At the r2SCAN+rVV10 level, the (010) surface of MoCoNi2Si5 (space group Imm2) (3.8 Å film) (remark: doubtful: it includes the strain energy of another functional's geometry) shows a surface formation energy of 1.96 J m⁻².
At the SevenNet-l3i5 (machine-learned potential) level, the neutral palladium vacancy (VPd) (site 2 of 3) in La2 Ni1 Pd4 Sb3 (space group P-4m2) (relative to the pure elements, supercell of 30 atoms) shows a formation energy E$_{f}$ of 0.82 eV.